First-principles data

Q: What does PBEsol give for the scheelite-type silver perrhenate(001) surface (film thickness 8.7 Å)?
A: The ionization energy is 7.13 eV.

Q: What does HSE06@PBE give for a sheet of H4SnN2F2 (space group C2/m) (1 layer)?
A: The ionization energy is 6.87 eV.

Q: What does LDA give for the wurtzite gallium nitride(10-10) surface (film thickness 5.6 Å)?
A: The ionization energy is 6.04 eV.
In experiments on GaN (P63mc), the ionisation energy is 7.5 eV (p-type; sum of electron affinity and band gap).

Q: What does HSE06 give for the rhombohedral LiSbTe2(11-20) surface (space group R-3m) (film thickness 8.5 Å)?
A: The ionization energy is 4.97 eV.

Task: estimate the PBE result for the trigonal SnSi2Ge3(11-20) surface (space group P3m1) (H-passivated thin film, t = 4.0 Å).
Answer: ionization energy 4.88 eV

Q: What does rev-vdW-DF2 give for the matlockite-type PbFBr(100) surface (film thickness 8.3 Å)?
A: The ionization energy is 6.59 eV.

Q: What does HSE06 give for a 2D sheet of hexagonal boron nitride (space group P-6m2) (3-layer-thick film)?
A: The ionization energy is 6.60 eV.

Task: estimate the rev-vdW-DF2 result for a sheet of SnGeSeTe (space group Pm) (1 layer) (remark: doubtful).
Answer: ionization energy 4.02 eV

Task: estimate the PBE+D3(BJ) result for a sheet of Mg4H2O5 (space group P-3m1) (2 layers).
Answer: ionization energy 3.63 eV

Task: estimate the PBE result for the (11-20) surface plane of trigonal CaZn2Sb2 (calcium zinc antimonide) (space group P-3m1) (film thickness 6.7 Å).
Answer: ionization energy 4.07 eV

Task: estimate the PBE result for the rocksalt yttrium nitride(001) surface (space group Fm-3m) (film thickness 12.3 Å).
Answer: ionization energy 3.22 eV

Q: What does PBE+D3(BJ) give for the (0001) surface of A-type Lu2O3 (space group P-3m1) (17.2 Å film)?
A: The ionization energy is 6.50 eV.

Task: estimate the WC result for a sheet of AgBiPCl (under +1% of biaxial strain in its plane) (remark: doubtful).
Answer: ionization energy 4.04 eV

Q: What does PBE give for the β-gallium oxide(110) surface (space group C2/m) (film thickness 9.0 Å)?
A: The ionization energy is 6.85 eV.

Q: What does PBE give for the zincblende gallium antimonide(110) surface (film thickness 11.0 Å)?
A: The ionization energy is 4.50 eV.
Experiment gives it an ionisation energy of 4.76 eV (single crystal, (110) face, photoelectric threshold).

Q: What does PBEsol give for the rocksalt magnesium sulfide(110) surface (film thickness 11.0 Å)?
A: The ionization energy is 5.12 eV.

Q: What does r²SCAN give for the tetragonal ordered Sc0.5Al0.5N(110) surface (space group P4/mmm) (film thickness 6.4 Å)?
A: The ionization energy is 3.69 eV.

Task: estimate the r²SCAN result for the rocksalt silver chloride(001) surface (space group Fm-3m) (film thickness 5.4 Å).
Answer: ionization energy 6.01 eV
When AgCl (Fm-3m) is measured, the ionisation energy is 6 eV (photoemission threshold).

Q: What does PBEsol give for the rhombohedral ordered Sn0.25Si0.25Ge0.5(11-20) surface (space group R3m) (H-passivated thin film, t = 4.1 Å)?
A: The ionization energy is 4.95 eV.

Task: estimate the r²SCAN result for the rocksalt sodium hydride(001) surface (film thickness 21.5 Å).
Answer: ionization energy 4.42 eV

Q: What does PBEsol give for the (010) surface plane of monoclinic NiVTe4 (nickel vanadium telluride) (space group P2_1/m) (film thickness 3.6 Å)?
A: The ionization energy is 5.04 eV.

Task: estimate the LAK result for a film with its surfaces parallel to the (100) planes of hafnium oxide (roughly 10 Å in thickness, outermost O sites occupied by Se).
Answer: ionization energy 5.95 eV

Task: estimate the LDA result for the trigonal ordered Mg0.5Zn0.5O(11-20) surface (space group P3m1) (film thickness 8.2 Å).
Answer: ionization energy 5.99 eV

Q: What does PBE give for the trigonal Al3SbAs2(11-20) surface (space group P3m1) (film thickness 4.2 Å)?
A: The ionization energy is 5.44 eV.